elementary step HCOOH* → HCO* + OH* over Ir(211) at an (EtCp) precoverage of 1.6 per nm², surface cell area 1.82 nm² by r2SCAN+rVV10//rev-vdW-DF2 (remark: not checked against measurements) → reaction energy (each species adsorbed separately) -0.98 eV
MoOI3* dissociation to MoI3* and O* on Mo/Si-terminated t-MoSi2(110) by rev-vdW-DF2 (remark: this method puts whole depositions too far uphill) → reaction energy (each species adsorbed separately) 0.30 eV
the reaction HI* + O* → OH* + I* on Co/Si-terminated CoSi2(110) by rev-vdW-DF2 (remark: not checked against measurements) → reaction energy (each species adsorbed separately) -0.69 eV
H-transfer step from adsorbed CHCHCCHCCH to the Rh(100) surface, CHCHCCHCCH* → CHCCHCCHC* + H* by rev-vdW-DF2 (remark: not checked against measurements) → reaction energy (each species adsorbed separately) 0.03 eV
amorphous-phase GeSe2, reaction Ge-Se + HF → Ge-F + H-Se of one molecule with one Ge-Se bond, for one representative 2.38 Å Ge–Se bond, attacked Ge coordinated by 4 Se, leaving Se by 2 Ge, Ge–Se–Ge angle 80° by rev-vdW-DF2 on r2SCAN+rVV10 geometries (remark: the same calculation in r2SCAN+rVV10 missed its lab check on reaction energies; a learned potential made the glass) → reaction energy (from the free gas and the empty glass, negative if favourable) 0.35 eV
Ge(110), with one H on each top Ge atom, etch step (*Ge)(*GeH)2GeH + Br(g) → (*Ge)(*GeH)2Ge• + HBr(g) (Br• taking H), 1.36 nm² cell by r2SCAN+rVV10 (remark: not checked against measurements; other bonds change too; without the halogen atom's spin-orbit coupling) → reaction energy (from the separated reactants to the separated products) -0.85 eV, reaction energy (from the separated reactants to the adsorbed products, before desorption) -1.14 eV
(101) surface of α-cristobalite SiO2 with 4.9 Q³ silanols per nm², reaction O-SiH3* + OH → O-SiH2* + H2O (hydrogen abstraction by a radical; following O-H* + SiH3(NiPr2) → O-SiH3* + HNiPr2; the grafted Si is bonded to one O of the surface), 1.63 nm² supercell by r2SCAN+rVV10 (remark: not checked against measurements) → reaction energy (from the separated reactants to the separated products) -1.19 eV, reaction energy (from the separated reactants to the adsorbed products, before desorption) -1.84 eV, desorption energy of the gaseous product 0.64 eV
bond-breaking step CH3CH2I* → C2H5* + I* on iodine-precovered ruthenium (0001), 4.9 I nm⁻², surface cell area 1.02 nm² by RPBE//rev-vdW-DF2 (remark: not checked against measurements) → reaction energy (each species adsorbed separately) -0.09 eV